Calculated properties

Mg4Te3O in P-43m / OFR2 / orientationally averaged effective hole mass (harmonic average): 0.546 m_0
CaScLiS3 in C2/m / r2SCAN / orientationally averaged effective hole mass (harmonic average): 0.635 m_0
BaPdF6 in Fm-3m / LDA / orientationally averaged effective hole mass (harmonic average): 7.309 m_0
PtZr2S3Se3 in P3m1 / rVV10 (remark: doubtful: the gap is so narrow that the bands may be inverted) / orientationally averaged effective hole mass (harmonic average): 0.657 m_0
Sc2InYN4 in P4mm / r2SCAN / orientationally averaged effective hole mass (harmonic average): 0.415 m_0
LiNbOsPb in F-43m / SCAN / orientationally averaged effective hole mass (harmonic average): 0.462 m_0
NaGeNO in Pmmn / r2SCAN (remark: doubtful) / orientationally averaged effective hole mass (harmonic average): 0.686 m_0
AgCuGa2SeSTe2 in P1 / r2SCAN / orientationally averaged effective hole mass (harmonic average): 0.238 m_0 / highest phonon frequency at q = 0 for the cell used in the calculation: 311.5 cm^-1 / formation energy referenced to the C2 phases of AgCuGa2Se2Te2 and AgCuGa2S2Te2: -1.146 meV atom⁻¹
TiMnSn2O8 in Immm / rVV10+U (remark: doubtful: the gap is so narrow that the bands may be inverted) / orientationally averaged effective hole mass (harmonic average): 1.591 m_0
CaMg2S3 in P-3m1 / LDA / orientationally averaged effective hole mass (harmonic average): 0.497 m_0
BaAg2SiS2Te2 in C2 / r2SCAN-L / orientationally averaged effective hole mass (harmonic average): 0.517 m_0
AlB2P2As in Imm2 / N12 / orientationally averaged effective hole mass (harmonic average): 0.270 m_0 / Voigt–Reuss–Hill shear modulus: 89.05 GPa / modulus of elasticity (Hill average): 215.9 GPa / Poisson's ratio ν_H in the Hill approximation: 0.213 / empirical-model Hv: 13.45 GPa